compound, symmetry, system, method, remark, electron effective mass [electron masses]
AlAsS2Se2, "P-4, #81", "[110] axis strained by +2%, remaining dimensions unchanged", PBE+D3(BJ), doubtful: the differences between the cells may be largely numerical noise or rounding, 0.79
Ta3N5 (tritantalum pentanitride), "Imm2, #44", +1.5% equibiaxial strain in (001), LDA, -, 0.41
Al2InN3, "P-3m1, #164", "under biaxial strain of +2% in the (0001) plane, other dimensions fixed", LDA, -, 0.33
SiGeN2O, "Cc, #9", -2% axial strain in the [100] direction, PBE, -, 0.43
paraelectric lithium metatantalate, -, +3% equibiaxial strain in (0001), r2SCAN, doubtful, 0.63
ordered PbSe0.125Te0.875, "C2/m, #12", -0.8% axial strain in the [010] direction, LDA, -, 0.11
InGa3Se3S, "P3m1, #156", at 3 gigapascals, LDA, -, 0.09
matlockite-type BaFI, -, +0.8% axial strain in the [100] direction, PBEsol, -, 0.46
ZnSn3O4, "P4mm, #99", at 0.5 gigapascals, LDA, doubtful, 0.41
ordered Sb2S1.5Se1.5, "P2_1/m, #11", +1% equibiaxial strain in (001), PBE+D3(BJ), -, 0.40
Pb2ZrHfO6, "Pmm2, #25", -, PBEsol, -, 0.32
P2Se3 (diphosphorus triselenide), -, "2D slab, uniaxial strain ε_yy = +2%, y in-plane and ⊥ shortest lattice vector", PBE, doubtful: it relaxed to a cell whose proportions differ from the given one's by over 8%, 1.25
ordered Si0.5Ge2.5N4, "Pm, #6", -, PBEsol+D3(BJ), -, 0.27
MgZnAl4O8, "F-43m, #216", at 10 gigapascals, PBE, -, 0.38
Al5P3As2, R3m, -, mBJ, -, 0.37
Na2Pb2Cl3I3, "P-4m2, #115", -, PBE, doubtful, 0.34